When Cd2Zn2Se3Te in C2 (-1% biaxial strain in the (001) plane) is calculated with mBEEF (remark: doubtful: the result may have an error that comes from the set-up or the analysis), the harmonic average of the effective mass of holes over crystal directions is 0.285 m0.
When C2I4O2Pt2 in C2/c (at 2 GPa) is calculated with r2SCAN+D3(BJ) (remark: doubtful), the harmonic average of the effective mass of holes over crystal directions is 1.667 m0.
We ran PBEsol on KCdCO3F in P-6m2 (at 3 GPa) (remark: doubtful) and found that its harmonic average of the effective mass of holes over crystal directions is 6.574 m0.
We ran r2SCAN on Na2BaIrO4 in I-4m2 and found that its harmonic average of the effective mass of holes over crystal directions is 2.538 m0 and its largest on-site spin moment is 1.647 μ_B.
We ran LDA on LiBSe2 in I-42d and found that its harmonic average of the effective mass of holes over crystal directions is 0.356 m0 and its median of the optical transition energies is 5.804 eV.
When Cu2CdGeSe3Te in Cm is calculated with TASK, the harmonic average of the effective mass of holes over crystal directions is 0.280 m0.
We ran PBEsol on Ba4Al6O12Te in I-43m (remark: doubtful) and found that its harmonic average of the effective mass of holes over crystal directions is 2.076 m0.
When theta-Al2O3 is calculated with BEEF-vdW, the harmonic average of the effective mass of holes over crystal directions is 4.465 m0.
When C6H14As4O4Te2 in P-1 is calculated with LDA, the harmonic average of the effective mass of holes over crystal directions is 1.772 m0.
We ran LMBJ on CsKPdSi2 in P-6m2 (remark: doubtful) and found that its harmonic average of the effective mass of holes over crystal directions is 0.723 m0.
We ran LAK on ferroelectric LiTaO3 in R3c (+3.38% shear strain between [0001] and [11-20]) (remark: doubtful) and found that its harmonic average of the effective mass of holes over crystal directions is 2.053 m0.
We ran PBEsol on akimotoite (MgSiO3) (remark: doubtful) and found that its harmonic average of the effective mass of holes over crystal directions is 2.300 m0.
When CH4N2O in P2_12_12 (under 0.5 GPa) is calculated with r2SCAN+D3(BJ), the harmonic average of the effective mass of holes over crystal directions is 3.809 m0.
We ran optPBE-vdW on ilmenite-type MgGeO3 in R-3 (-1.5% uniaxial strain along [1-100], other dimensions held) (remark: doubtful) and found that its harmonic average of the effective mass of holes over crystal directions is 1.716 m0.
When CsNaTeSe in P3m1 is calculated with PBEsol (remark: doubtful: two programs disagree under PBEsol), the harmonic average of the effective mass of holes over crystal directions is 1.519 m0.
We ran MS2 on TlYbS2 in P6_3/mmc (remark: 4f levels left out) and found that its harmonic average of the effective mass of holes over crystal directions is 0.344 m0.
We ran r2SCAN on Mg2CdZnTe4 in I-42m and found that its harmonic average of the effective mass of holes over crystal directions is 0.346 m0.
When Sr2AuSbO6 in C2/m is calculated with SCAN, the harmonic average of the effective mass of holes over crystal directions is 3.166 m0.
We ran r2SCAN on BaBiCuSe3 in Cmcm (remark: doubtful) and found that its harmonic average of the effective mass of holes over crystal directions is 1.415 m0.
We ran HSE06 on Sr3Al3Si2NbO14 in P321 (remark: doubtful) and found that its harmonic average of the effective mass of holes over crystal directions is 2.677 m0.
When Tl2SeCl4Br2 in I4/mmm ((001) in-plane biaxial strain of -3%) is calculated with HSE06 (remark: doubtful), the harmonic average of the effective mass of holes over crystal directions is 2.555 m0.
When KInF3 in R3 is calculated with PBEsol (remark: doubtful), the harmonic average of the effective mass of holes over crystal directions is 1.927 m0.
We ran optB88-vdW on SbNSe in P21/c (+1% biaxial strain in the (001) plane) (remark: doubtful) and found that its harmonic average of the effective mass of holes over crystal directions is 0.303 m0.
When CaSe2 in C2/c is calculated with mBJ, the harmonic average of the effective mass of holes over crystal directions is 0.957 m0.